crystal, case, method, remark, result
amorphous Ga-Zn-O with Ga:Zn = 1:1, "O atom (bonded to 1 Ga and 2 Zn; 3.48 Å from the defect) at an O vacancy (charge +2; the missing O was bonded to 2 Ga and 1 Zn; nearest metals Ga at 2.0 Å, Ga at 2.1 Å, Zn at 2.1 Å, Ga at 2.2 Å and Ga at 3.2 Å)", LAK on r2SCAN geometries, such values missed their lab check; a learned potential made the glass; includes a lasting rearrangement of the glass, quadrupole coupling C_Q of ¹⁷O 5.60 MHz
amorphous In-Ga-Zn-O (In:Ga:Zn = 1:2:1), "O atom (bonded to 2 In and 1 Ga; 2.40 Å from the defect) at an O vacancy with one H 3.9 Å away (charge -1; as H on metal; the missing O was bonded to 1 In, 2 Ga and 1 Zn; the metals nearest to the vacant site are Ga at 1.8 Å, In at 2.0 Å, In at 2.2 Å, Zn at 2.5 Å and In at 3.2 Å)", r2SCAN, "such values missed their lab check; a learned potential made the glass; the structure isn't a minimum in HSE06; metals trap two of the electrons, and in HSE06 such forms are almost never as stable as charge +1", quadrupole coupling C_Q of ¹⁷O 3.70 MHz; field-gradient asymmetry η 0.28
amorphous In-Ga-Zn-O (In:Ga:Zn = 1:4:1), "O atom (bonded to 1 In and 2 Ga; to 2 Ga and 1 Zn without the defect; 2.50 Å from the defect) at an O vacancy holding one H (charge +1; as H on metal; the missing O was bonded to 1 In and 2 Ga; nearest metals Ga at 2.0 Å, In at 2.1 Å, Ga at 2.2 Å, Ga at 3.1 Å and In at 3.6 Å)", r2SCAN, such values missed their lab check; a learned potential made the glass, quadrupole coupling C_Q of ¹⁷O -4.26 MHz; field-gradient asymmetry η 0.86
amorphous In-Ga-O with In:Ga = 1:5, "O atom (bonded to 3 Ga; 1.46 Å from the defect) at an O vacancy (charge +2; the missing O was bonded to 3 Ga; nearest metals Ga at 1.7 Å, Ga at 2.1 Å, Ga at 2.2 Å, Ga at 2.5 Å and Ga at 3.3 Å)", r2SCAN, such values missed their lab check; a learned potential made the glass, quadrupole coupling C_Q of ¹⁷O 5.72 MHz; field-gradient asymmetry η 0.57
amorphous In-Ga oxide (In:Ga = 1:1), "O atom (bonded to 2 In and 1 Ga; 2.60 Å from the defect) at interstitial H (charge -1; as H on metal; nearest metals Ga at 1.5 Å, In at 2.3 Å, Ga at 3.2 Å, In at 3.3 Å and Ga at 3.3 Å)", r2SCAN, such values missed their lab check; a learned potential made the glass; usually not the lowest form at this charge, quadrupole coupling C_Q of ¹⁷O 5.90 MHz; field-gradient asymmetry η 0.49
amorphous In-Ga-Zn-O (In:Ga:Zn = 2:3:1), "O atom (bonded to 1 In and 2 Zn; 3.13 Å from the defect) at interstitial H (charge -1; as a hydroxyl; nearest metals Ga at 2.3 Å, In at 2.7 Å, In at 2.8 Å, In at 3.1 Å and Ga at 3.2 Å)", r2SCAN, "such values missed their lab check; a learned potential made the glass; it may ionize in a larger cell; metals trap two of the electrons, and in HSE06 such forms are almost never as stable as charge +1", quadrupole coupling C_Q of ¹⁷O 4.25 MHz; field-gradient asymmetry η 0.71
amorphous In-Zn-O with In:Zn = 5:1, "O atom (bonded to 3 In at 2.03 to 2.16 Å), no defects, quench #5", HSE06 on r2SCAN geometries, such values missed their lab check; a learned potential made the glass, quadrupole coupling C_Q of ¹⁷O 4.67 MHz
amorphous In-Ga-Zn-O (In:Ga:Zn = 3:2:1), "O atom (bonded to 2 Ga and 1 Zn; 3.34 Å from the defect) at interstitial H (charge -1; as a hydroxyl; nearest metals In at 2.4 Å, Zn at 2.4 Å, In at 2.5 Å, Ga at 2.6 Å and In at 3.1 Å)", HSE06 on r2SCAN geometries, "such values missed their lab check; a learned potential made the glass; metals trap two of the electrons, and in HSE06 such forms are almost never as stable as charge +1", quadrupole coupling C_Q of ¹⁷O 5.19 MHz
amorphous In-Ga-Zn oxide (In:Ga:Zn = 5:1:3), "O atom (bonded to 3 In and 1 Zn at 1.90 to 2.36 Å), defect-free, quenched sample 6", HSE06 on r2SCAN geometries, such values missed their lab check; a learned potential made the glass, quadrupole coupling C_Q of ¹⁷O -2.45 MHz
amorphous In-Ga-Zn-O (In:Ga:Zn = 10:1:1), "O atom (bonded to 3 In at 2.08 to 2.22 Å), no defects, quench #6", HSE06 on r2SCAN geometries, such values missed their lab check; a learned potential made the glass, quadrupole coupling C_Q of ¹⁷O 4.46 MHz
amorphous Ga-Zn-O with Ga:Zn = 5:1, "O atom (neighbours Ga at 1.94 Å (which has 3 O), Zn at 2.01 Å (4 O), Ga at 2.03 Å (4 O), Ga at 2.05 Å (5 O); 2.3 Å from the defect) at an O vacancy (charge 0; the missing O was bonded to 3 Ga; nearest metals Ga at 1.5 Å, Ga at 1.6 Å, Ga at 2.1 Å, Ga at 3.6 Å and Ga at 3.7 Å)", HSE06 on r2SCAN geometries, "such values missed their lab check; a learned potential made the glass; the sign means little, as η is near 1", quadrupole coupling C_Q of ¹⁷O -2.02 MHz; field-gradient asymmetry η 0.79
amorphous In-Ga-O with In:Ga = 3:1, "O atom (bonded to 2 In and 1 Ga; to 3 In and 1 Ga without the defect; 1.69 Å from the defect) at an O vacancy (charge +2; the missing O was bonded to 2 In and 1 Ga; nearest metals Ga at 2.1 Å, In at 2.5 Å, In at 2.7 Å, In at 3.1 Å and In at 3.2 Å)", HSE06 on r2SCAN geometries, such values missed their lab check; a learned potential made the glass, quadrupole coupling C_Q of ¹⁷O 4.78 MHz
amorphous In-Ga-O with In:Ga = 2:1, "O atom (bonded to 3 In and 1 Ga at 2.08 to 2.17 Å), no defects, quench #6", HSE06 on r2SCAN geometries, such values missed their lab check; a learned potential made the glass, quadrupole coupling C_Q of ¹⁷O 0.82 MHz
amorphous In-Ga-Zn-O (In:Ga:Zn = 2:1:3), "O atom (bonded to 2 In and 2 Zn; 3.48 Å from the defect) at interstitial H (charge -1; as a hydroxyl; nearest metals Zn at 2.4 Å, Zn at 2.5 Å, Ga at 2.5 Å, In at 2.8 Å and Ga at 3.0 Å)", LAK on r2SCAN geometries, "such values missed their lab check; a learned potential made the glass; metals trap two of the electrons, and in HSE06 such forms are almost never as stable as charge +1; includes a lasting rearrangement of the glass", quadrupole coupling C_Q of ¹⁷O -3.63 MHz
amorphous In-Zn oxide (In:Zn = 1:5), "O atom (bonded to 1 In and 3 Zn; to 2 In and 3 Zn without the defect; 2.66 Å from the defect) at an O vacancy holding one H (charge +1; as H on metal; the missing O was bonded to 4 Zn; nearest metals Zn at 1.9 Å, Zn at 1.9 Å, Zn at 2.1 Å, Zn at 2.6 Å and Zn at 3.2 Å)", HSE06 on r2SCAN geometries, such values missed their lab check; a learned potential made the glass, quadrupole coupling C_Q of ¹⁷O 1.40 MHz
amorphous In-Zn-O with In:Zn = 1:2, "O atom (bonded to 1 In and 3 Zn at 1.95 to 2.17 Å), no defects, quench #7", r2SCAN, such values missed their lab check; a learned potential made the glass, quadrupole coupling C_Q of ¹⁷O -1.97 MHz; field-gradient asymmetry η 0.64